Task: estimate the r²SCAN+rVV10 with HSE06 band edges result for PbS (100) with an InGaO₃ (11-20) overlayer.
Answer: valence offset (film less substrate) -2.43 eV